1. ordered MgSn0.5Si0.5O3 (R3), (10-10) in-plane biaxial strain of +2.25%, no out-of-plane cell relaxation: DFT (PBE) ΔE vs. the undeformed cell 10.40 meV per atom, ⟨σ_∥⟩ (tension positive) 7.159 GPa
2. Cd2AsBr (P3m1), biaxially strained by +1% in the (0001) plane: DFT (PBEsol) average volume per atom 31 Å3/atom
3. InBAsSb (R3m): DFT (PBE) (remark: doubtful) arithmetic mean of the Voigt and Reuss shear moduli 34.78 GPa, Young's modulus (Voigt–Reuss–Hill average) 87.82 GPa, elastic stiffness constant C11 102.2 GPa, elastic stiffness constant C12 41.02 GPa, elastic stiffness constant C13 30.31 GPa, elastic stiffness constant C33 151.3 GPa
4. BAlN2 (P-4m2): hybrid DFT (HSE06) calculated VBM–CBM gap 4.4 eV